With r2SCAN shifted to the HSE06 gap, we obtain for ZnLiNa₂Cl₅ in Cmc2₁ a direct optical absorption onset E_onset at 1 μm⁻¹ of 5.74 eV, a calculated absorption edge offset above Eg of 0.10 eV, a direct optical absorption onset E_onset at 10 μm⁻¹ of 6.54 eV, an absorption coefficient at 589 nm from direct transitions of 0.00 per μm and an ideal solar conversion efficiency of a 0.5 micron thick PV cell without phonon-assisted absorption of 0.0 %.
With r2SCAN shifted to the HSE06 gap, we obtain for NiNa₂H₄ in I4/mmm a direct optical absorption onset E_onset at 1 μm⁻¹ of 2.78 eV, a calculated absorption edge offset above Eg of 0.01 eV, a direct optical absorption onset E_onset at 10 μm⁻¹ of 3.21 eV, an absorption coefficient at 589 nm from direct transitions of 0.00 per μm and an ideal solar conversion efficiency of a 0.5 micron thick PV cell without phonon-assisted absorption of 7.3 %.
Calculations on CdMnCl4 in R-3m with r2SCAN+U+rVV10 shifted to the HSE06 gap yield a direct optical absorption onset E_onset at 1 μm⁻¹ of 5.53 eV, a calculated absorption edge offset above Eg of 1.04 eV, a direct optical absorption onset E_onset at 10 μm⁻¹ of 6.05 eV, an absorption coefficient at 589 nm from direct transitions of 0.00 per μm and an ideal solar conversion efficiency of a 0.5 micron thick PV cell without phonon-assisted absorption of 0.0 %.
With r2SCAN+rVV10 shifted to the HSE06 gap, we obtain for Nb₂KCl₁₁ in P-1 a direct optical absorption onset E_onset at 1 μm⁻¹ of 3.46 eV, a calculated absorption edge offset above Eg of 0.29 eV, a direct optical absorption onset E_onset at 10 μm⁻¹ of 3.65 eV, an absorption coefficient at 589 nm from direct transitions of 0.00 per μm and an ideal solar conversion efficiency of a 0.5 micron thick PV cell without phonon-assisted absorption of 1.5 %.
With r2SCAN+rVV10 shifted to the HSE06 gap, we obtain for PHS₂ in Pna2₁ a direct optical absorption onset E_onset at 1 μm⁻¹ of 3.60 eV, a calculated absorption edge offset above Eg of 0.13 eV, a direct optical absorption onset E_onset at 10 μm⁻¹ of 3.85 eV, an absorption coefficient at 589 nm from direct transitions of 0.00 per μm and an ideal solar conversion efficiency of a 0.5 micron thick PV cell without phonon-assisted absorption of 0.8 %.
With r2SCAN shifted to the HSE06 gap, we obtain for beta-ZnC₂O₄ a direct optical absorption onset E_onset at 1 μm⁻¹ of 5.20 eV, a calculated absorption edge offset above Eg of 0.01 eV, a direct optical absorption onset E_onset at 10 μm⁻¹ of 5.80 eV, an absorption coefficient at 589 nm from direct transitions of 0.00 per μm and an ideal solar conversion efficiency of a 0.5 micron thick PV cell without phonon-assisted absorption of 0.0 %.
With r2SCAN shifted to the HSE06 gap, we obtain for KC₃O₅N₄H in P-1 a direct optical absorption onset E_onset at 1 μm⁻¹ of 3.85 eV, a calculated absorption edge offset above Eg of 0.00 eV, a direct optical absorption onset E_onset at 10 μm⁻¹ of 3.86 eV, an absorption coefficient at 589 nm from direct transitions of 0.00 per μm and an ideal solar conversion efficiency of a 0.5 micron thick PV cell without phonon-assisted absorption of 0.2 %.
Calculations on VBiO₃F in P2₁/c with r2SCAN+U shifted to the HSE06 gap yield a direct optical absorption onset E_onset at 1 μm⁻¹ of 3.47 eV, a calculated absorption edge offset above Eg of 0.10 eV, a direct optical absorption onset E_onset at 10 μm⁻¹ of 5.08 eV, an absorption coefficient at 589 nm from direct transitions of 0.00 per μm and an ideal solar conversion efficiency of a 0.5 micron thick PV cell without phonon-assisted absorption of 1.4 %.
Calculations on α-Cu₂P₂O₇ in C2/c with r2SCAN shifted to the HSE06 gap yield a direct optical absorption onset E_onset at 1 μm⁻¹ of 4.35 eV, a calculated absorption edge offset above Eg of 0.02 eV, a direct optical absorption onset E_onset at 10 μm⁻¹ of 4.70 eV, an absorption coefficient at 589 nm from direct transitions of 0.00 per μm and an ideal solar conversion efficiency of a 0.5 micron thick PV cell without phonon-assisted absorption of 0.0 %.
Calculations on AgSb₂F₁₁ in I4/mcm with r2SCAN shifted to the HSE06 gap yield a direct optical absorption onset E_onset at 1 μm⁻¹ of 4.10 eV, a calculated absorption edge offset above Eg of 0.44 eV, a direct optical absorption onset E_onset at 10 μm⁻¹ of 5.25 eV, an absorption coefficient at 589 nm from direct transitions of 0.00 per μm and an ideal solar conversion efficiency of a 0.5 micron thick PV cell without phonon-assisted absorption of 0.0 %.
With r2SCAN shifted to the HSE06 gap, we obtain for KPd2F5 in Pnma a direct optical absorption onset E_onset at 1 μm⁻¹ of 2.83 eV, a calculated absorption edge offset above Eg of 0.09 eV, a direct optical absorption onset E_onset at 10 μm⁻¹ of 3.87 eV, an absorption coefficient at 589 nm from direct transitions of 0.00 per μm and an ideal solar conversion efficiency of a 0.5 micron thick PV cell without phonon-assisted absorption of 6.1 %.
Calculations on Cs₈OCl₃F₃ in R-3m with r2SCAN+rVV10 shifted to the HSE06 gap yield a direct optical absorption onset E_onset at 1 μm⁻¹ of 3.08 eV, a calculated absorption edge offset above Eg of 0.08 eV, a direct optical absorption onset E_onset at 10 μm⁻¹ of 3.54 eV, an absorption coefficient at 589 nm from direct transitions of 0.00 per μm and an ideal solar conversion efficiency of a 0.5 micron thick PV cell without phonon-assisted absorption of 3.5 %.
Calculations on YBiSn2O7 in Imma with r2SCAN shifted to the HSE06 gap yield a direct optical absorption onset E_onset at 1 μm⁻¹ of 4.63 eV, a calculated absorption edge offset above Eg of 0.44 eV, a direct optical absorption onset E_onset at 10 μm⁻¹ of 4.86 eV, an absorption coefficient at 589 nm from direct transitions of 0.00 per μm and an ideal solar conversion efficiency of a 0.5 micron thick PV cell without phonon-assisted absorption of 0.0 %.
With r2SCAN shifted to the HSE06 gap, we obtain for CsAgPtF6 in P312 a direct optical absorption onset E_onset at 1 μm⁻¹ of 4.38 eV, a calculated absorption edge offset above Eg of 0.01 eV, a direct optical absorption onset E_onset at 10 μm⁻¹ of 4.44 eV, an absorption coefficient at 589 nm from direct transitions of 0.00 per μm and an ideal solar conversion efficiency of a 0.5 micron thick PV cell without phonon-assisted absorption of 0.0 %.
Calculations on InSr₂SbO₆ in C2/m with r2SCAN shifted to the HSE06 gap yield a direct optical absorption onset E_onset at 1 μm⁻¹ of 4.08 eV, a calculated absorption edge offset above Eg of 0.58 eV, a direct optical absorption onset E_onset at 10 μm⁻¹ of 4.57 eV, an absorption coefficient at 589 nm from direct transitions of 0.00 per μm and an ideal solar conversion efficiency of a 0.5 micron thick PV cell without phonon-assisted absorption of 0.0 %.
Calculations on Cu₂Ba₂Te₄O₁₁Br₂ in P-1 with r2SCAN shifted to the HSE06 gap yield a direct optical absorption onset E_onset at 1 μm⁻¹ of 3.21 eV, a calculated absorption edge offset above Eg of 0.22 eV, a direct optical absorption onset E_onset at 10 μm⁻¹ of 3.53 eV, an absorption coefficient at 589 nm from direct transitions of 0.00 per μm and an ideal solar conversion efficiency of a 0.5 micron thick PV cell without phonon-assisted absorption of 3.2 %.
With r2SCAN shifted to the HSE06 gap, we obtain for Ra₃SiO₅ in I4/mcm a direct optical absorption onset E_onset at 1 μm⁻¹ of 5.18 eV, a calculated absorption edge offset above Eg of 0.59 eV, a direct optical absorption onset E_onset at 10 μm⁻¹ of 6.50 eV, an absorption coefficient at 589 nm from direct transitions of 0.00 per μm and an ideal solar conversion efficiency of a 0.5 micron thick PV cell without phonon-assisted absorption of 0.0 %.
Calculations on C₄H₆CoN₁₄ in P-1 with r2SCAN+rVV10 shifted to the HSE06 gap yield a direct optical absorption onset E_onset at 1 μm⁻¹ of 3.64 eV, a calculated absorption edge offset above Eg of 0.02 eV, a direct optical absorption onset E_onset at 10 μm⁻¹ of 4.00 eV, an absorption coefficient at 589 nm from direct transitions of 0.00 per μm and an ideal solar conversion efficiency of a 0.5 micron thick PV cell without phonon-assisted absorption of 0.7 %.
With r2SCAN shifted to the HSE06 gap, we obtain for KLi2TlF6 in R3 a direct optical absorption onset E_onset at 1 μm⁻¹ of 5.26 eV, a calculated absorption edge offset above Eg of 0.34 eV, a direct optical absorption onset E_onset at 10 μm⁻¹ of 5.67 eV, an absorption coefficient at 589 nm from direct transitions of 0.00 per μm and an ideal solar conversion efficiency of a 0.5 micron thick PV cell without phonon-assisted absorption of 0.0 %.
Calculations on Nb₂TiO₇ in Cm with r2SCAN shifted to the HSE06 gap yield a direct optical absorption onset E_onset at 1 μm⁻¹ of 3.98 eV, a calculated absorption edge offset above Eg of 0.45 eV, a direct optical absorption onset E_onset at 10 μm⁻¹ of 4.56 eV, an absorption coefficient at 589 nm from direct transitions of 0.00 per μm and an ideal solar conversion efficiency of a 0.5 micron thick PV cell without phonon-assisted absorption of 0.1 %.
With r2SCAN shifted to the HSE06 gap, we obtain for NpMgCa₂N₄ in I4/mmm a direct optical absorption onset E_onset at 1 μm⁻¹ of 3.44 eV, a calculated absorption edge offset above Eg of 0.51 eV, a direct optical absorption onset E_onset at 10 μm⁻¹ of 3.55 eV, an absorption coefficient at 589 nm from direct transitions of 0.00 per μm and an ideal solar conversion efficiency of a 0.5 micron thick PV cell without phonon-assisted absorption of 1.7 %.
Calculations on K4MgU3N8 in R-3m with r2SCAN shifted to the HSE06 gap yield a direct optical absorption onset E_onset at 1 μm⁻¹ of 2.94 eV, a calculated absorption edge offset above Eg of 0.35 eV, a direct optical absorption onset E_onset at 10 μm⁻¹ of 3.29 eV, an absorption coefficient at 589 nm from direct transitions of 0.00 per μm and an ideal solar conversion efficiency of a 0.5 micron thick PV cell without phonon-assisted absorption of 4.3 %.
With r2SCAN shifted to the HSE06 gap, we obtain for GaBe₂NaF₈ in C2/m a direct optical absorption onset E_onset at 1 μm⁻¹ of 8.55 eV, a calculated absorption edge offset above Eg of 0.46 eV, a direct optical absorption onset E_onset at 10 μm⁻¹ of 9.81 eV, an absorption coefficient at 589 nm from direct transitions of 0.00 per μm and an ideal solar conversion efficiency of a 0.5 micron thick PV cell without phonon-assisted absorption of 0.0 %.
Calculations on WTaRbO₆ in Imma with r2SCAN shifted to the HSE06 gap yield a direct optical absorption onset E_onset at 1 μm⁻¹ of 4.42 eV, a calculated absorption edge offset above Eg of 0.19 eV, a direct optical absorption onset E_onset at 10 μm⁻¹ of 4.73 eV, an absorption coefficient at 589 nm from direct transitions of 0.00 per μm and an ideal solar conversion efficiency of a 0.5 micron thick PV cell without phonon-assisted absorption of 0.0 %.